| compound | space group | system | method | result |
|---|---|---|---|---|
| Ga5PAs3Sb | R3m | Te substituting for As (site 1 of 3), 1 in 12 | MACE-MPA-0 (machine-learned potential) | substitution energy 0.29 eV |
| Bi₂Sb₂S₃Te₃ | Pm | nanosheet, 1-layer | rVV10 | formation energy -0.20 eV per atom |
| (110)-oriented V₅Cr₄Ni surface | P4/mmm | 4.1 Å thick | r²SCAN | surface energy 2.99 J/m² |
| A15 Nb₃Si | Pm-3n | Bi substitutional on Si, 25% Bi substitution | r²SCAN | lattice constant a 5.171 Å; mean distance from the doped site to its 12 nearest neighbours 2.987 Å; change in volume per atom 4.335 % |
| Pt7Ge | Fm-3m | neutral Pt vacancy (next to 12 Pt), 32-atom cell | GGA-PBEsol | density of states within about 0.4 eV of the Fermi level 0.957 states/eV per atom |
| BaScP | P4/nmm | - | GGA-PBEsol | lowest optical phonon at the zone centre (negative if imaginary) 52.68 cm⁻¹ |
| Y₂ZrIr₃ | P6₃/mmc | - | PET-OMat-S (machine-learned potential) | elastic constant C44 31.56 GPa; Poisson's ratio (Hill average) 0.336; longitudinal speed of sound in a polycrystal 4.366 km/s; transverse speed of sound in a polycrystal 2.169 km/s; elastic Debye temperature 268.8 K |
| ScInAlN₃ | P2/m | neutral In vacancy (site 2 of 2), 48 atoms per supercell, pure elements as reference | MACE-MPA-0 (machine-learned potential) | formation energy 1.68 eV |